[DFT-r2SCAN] (001)-oriented CuScAs2O7 surface (#5), top layer half a plane of O, then As: vertical relaxation of surface oxygen (negative towards the centre of the slab) = 0.83 angstrom
[r²SCAN with HSE06 band edges] Ti3O3N2 (#63), Al_Ti defect, site 4c at 0 0.2 0.25 (remark: further charges may be stable): no. of unpaired e⁻ (charge 0) = 1, no. of unpaired e⁻ (charge -1) = 0.00
[DFT-r2SCAN] AlN, Ga_Al-V_N (remark: at or just beyond a band edge in HSE06): (-3/-2) thermodynamic transition level above the valence band edge = 5.34 eV
[r²SCAN with HSE06 band edges] Ca3MgO4 (Cmmm), Mg vacancy: ZPL energy for electron capture by the -1 charge state = 4.28 eV, Franck–Condon shift for electron capture at charge -1 = 1.06 eV, mean energy of the phonons coupled to electron capture by a center of charge -1 = 52 meV, lower bound to the Huang-Rhys S factor for electron capture at a centre in charge state -1 = 20.4, classical electron capture barrier ΔEb (initial charge -1) = 2.43 eV, emission peak energy for radiative electron capture in charge state -1 = 3.22 eV